Calculated properties

F at the (11-22)[1-100] symmetric tilt grain boundary of hcp Ru, Ru-site substitution at the site of greatest compression, GB area per solute 0.95 nm²; r²SCAN (remark: this method missed its lab check); segregation energy from a substitutional site in bulk Ru (negative if bound) -0.23 eV